compound; system; functional; remark; Gibbs free energy of reaction at 200 °C and 1 bar partial pressure of each gas [eV]; Gibbs free energy of reaction at 300 °C and 1 bar partial pressure of each gas [eV]; Gibbs free energy of reaction at 400 °C and 1 bar partial pressure of each gas [eV]
the reaction 1/2 [Cu(Me-amd)]2(g) → Cu(s) + CH3CHNCH3(g) + HCN(g) + 1/2 H2(g); Me-amd: N,N'-dimethylacetamidinate; optB88-vdW//rev-vdW-DF2; this method missed its lab check, putting depositions too far uphill; -0.38; -0.69; -1.01